Simulation summary

[r²SCAN+rVV10] MnSbS3 (space group C2/m, no. 12): incompressibility = 53 GPa
[r²SCAN] cobalt rhodium arsenide CoRhAs (space group Pnma, no. 62): incompressibility = 203 GPa
[r²SCAN+D4] CdC2N2H10Cl4 (space group P21/c): incompressibility = 28 GPa
[r²SCAN] intermetallic Y3Al (space group Pm-3m, no. 221): incompressibility = 48 GPa
[r²SCAN] intermetallic La2Au3In5 (space group Cmc21, no. 36): incompressibility = 78 GPa
[r²SCAN] Sc8MgC5 (space group C2/m): incompressibility = 90 GPa
[GGA-PBEsol] Ta4AlC3 (space group P63/mmc): incompressibility = 249 GPa [measured: bulk modulus = 260 GPa]
[r²SCAN+rVV10] ZnGa2GeAs4 (space group I-42m, no. 121): incompressibility = 74 GPa